Calculated properties

Compound, Space group, Case, Method, Remark, Result
HfZrTi₂Ta₄Ge₄, Amm2, -, BEEF-vdW, -, density of electronic states g(E) within roughly 0.4 eV on either side of the Fermi level 0.580 states/eV per atom
SrCa₃Ru₄P₄, I4mm, -, r2SCAN meta-GGA, -, density of electronic states g(E) within roughly 0.4 eV on either side of the Fermi level 0.511 states/eV per atom; maximum phonon frequency at Γ (simulation cell) 388.8 cm^-1
HfZnGa₂, C2/m, -, N12, -, density of electronic states g(E) within roughly 0.4 eV on either side of the Fermi level 0.277 states/eV per atom
MgLaAgSi₂, F222, -, HSE06 hybrid DFT, -, density of electronic states g(E) within roughly 0.4 eV on either side of the Fermi level 0.318 states/eV per atom
Ti₃P₄, Pnma, -, r2SCAN meta-GGA, -, density of electronic states g(E) within roughly 0.4 eV on either side of the Fermi level 0.422 states/eV per atom
Mg₄CoPt₃Sb₄, P-43m, -, HISS, -, "density of electronic states g(E) within roughly 0.4 eV on either side of the Fermi level 0.337 states/eV per atom; maximum phonon frequency at Γ (simulation cell) 279.4 cm^-1; energy of mixing ΔE_mix (reference states: MgCoSb and MgPtSb, both in space group F-43m) -14.56 meV per atom"
Hf₃Te₂, I4/mmm, -, optB88-vdW, -, density of electronic states g(E) within roughly 0.4 eV on either side of the Fermi level 0.574 states/eV per atom
CaMo₂O₄, Cmcm, -, r2SCAN+D3(BJ), -, density of electronic states g(E) within roughly 0.4 eV on either side of the Fermi level 0.277 states/eV per atom
Ti₃TeSe, Cmcm, -, DFT-LDA, -, density of electronic states g(E) within roughly 0.4 eV on either side of the Fermi level 0.783 states/eV per atom; maximum phonon frequency at Γ (simulation cell) 316.5 cm^-1
TiMo3Si2C6, P3m1, +0.75% uniaxial strain along [0001], r2SCAN-L, -, density of electronic states g(E) within roughly 0.4 eV on either side of the Fermi level 0.444 states/eV per atom; energy relative to the unstrained structure 0.672 meV per atom; uniaxial stress σ (positive in tension) 2.304 GPa
MnAu7, I4/mmm, on the lattice of MnPt7, r2SCAN meta-GGA, -, density of electronic states g(E) within roughly 0.4 eV on either side of the Fermi level 0.313 states/eV per atom; maximum phonon frequency at Γ (simulation cell) 217.9 cm^-1; largest atomic spin magnetic moment 4.316 Bohr magnetons
ScIn2Te2S2, Cm, -, r2SCAN meta-GGA, -, "density of electronic states g(E) within roughly 0.4 eV on either side of the Fermi level 0.301 states/eV per atom; maximum phonon frequency at Γ (simulation cell) 265.6 cm^-1; energy of mixing ΔE_mix (reference states: Sc₃Te₂S₂ and In₃Te₂S₂, both in space group C2/m) 32.42 meV per atom"
Cu2NiSiSe4, Fmm2, -, r2SCAN meta-GGA, -, density of electronic states g(E) within roughly 0.4 eV on either side of the Fermi level 0.454 states/eV per atom; largest atomic spin magnetic moment 0.949 Bohr magnetons
La₂CuAuZn₄Ge₂, Amm2, -, r2SCAN meta-GGA, -, density of electronic states g(E) within roughly 0.4 eV on either side of the Fermi level 0.374 states/eV per atom
ZrTi₃Ta₄Si₄, Amm2, -, GGA-PBEsol, doubtful: it relaxed to a cell whose proportions differ from the given one's by over 8%, "density of electronic states g(E) within roughly 0.4 eV on either side of the Fermi level 0.581 states/eV per atom; maximum phonon frequency at Γ (simulation cell) 409.5 cm^-1; energy of mixing ΔE_mix (reference states: ZrTaSi and TiTaSi, both in space group I4/mmm) 14.26 meV per atom"
Ag2GeSSe2, Cmc21, -, DFT-LDA, -, density of electronic states g(E) within roughly 0.4 eV on either side of the Fermi level 0.122 states/eV per atom
Sc₃In₃Sn₂GeAl₃, P-1, -, rev-vdW-DF2, -, density of electronic states g(E) within roughly 0.4 eV on either side of the Fermi level 0.440 states/eV per atom
ordered Hf₀.₅Zr₀.₅Pb₂, P-1, -, vdW-DF-cx, -, density of electronic states g(E) within roughly 0.4 eV on either side of the Fermi level 0.454 states/eV per atom
Sc4Nb3VSi4, I-42m, -, GGA-PBEsol, -, density of electronic states g(E) within roughly 0.4 eV on either side of the Fermi level 0.810 states/eV per atom; maximum phonon frequency at Γ (simulation cell) 341.1 cm^-1
B₆N₅As, Pmm2, -, r2SCAN meta-GGA, -, density of electronic states g(E) within roughly 0.4 eV on either side of the Fermi level 0.025 states/eV per atom
Zr₃TaSi₄Te₄, I4mm, -, vdW-DF-C09, -, density of electronic states g(E) within roughly 0.4 eV on either side of the Fermi level 0.299 states/eV per atom
Zn₂Co₂N, P4/mmm, -, vdW-DF2, -, density of electronic states g(E) within roughly 0.4 eV on either side of the Fermi level 0.849 states/eV per atom; spin polarisation of the electronic states near the Fermi level -13.85 %; largest atomic spin magnetic moment 0.629 Bohr magnetons
YScSeS, Pm, -, r2SCAN meta-GGA, -, "density of electronic states g(E) within roughly 0.4 eV on either side of the Fermi level 0.394 states/eV per atom; maximum phonon frequency at Γ (simulation cell) 331.4 cm^-1; energy of mixing ΔE_mix (reference states: YScSe₂ and YScS₂, both in space group R3m) 7.550 meV per atom"
Pd₈B₃C, P422, in the unit cell of Co₈B₃C, r2SCAN meta-GGA, -, density of electronic states g(E) within roughly 0.4 eV on either side of the Fermi level 0.288 states/eV per atom